Simulation summary

| Formula | System | Theory | Remark | ¹⁷O NMR quadrupolar coupling parameter C_Q [MHz] | Electric field gradient asymmetry parameter |
|---|---|---|---|---|---|
| reduced-density amorphous InGaZnO₄ (ρ = 5.53 g cm⁻³) | O atom (bonded to 1 In and 2 Zn; 3.51 Å from the defect) at interstitial H (charge -1; as a hydroxyl; nearest metals Zn at 2.5 Å, Zn at 2.5 Å, Zn at 2.7 Å, Zn at 3.2 Å and Zn at 3.6 Å) | r2SCAN | such values missed their lab check; a learned potential made the glass; it may ionize in a larger cell; metals trap two of the electrons, and in HSE06 such forms are almost never as stable as charge +1; includes a lasting rearrangement of the glass | 4.41 | 0.69 |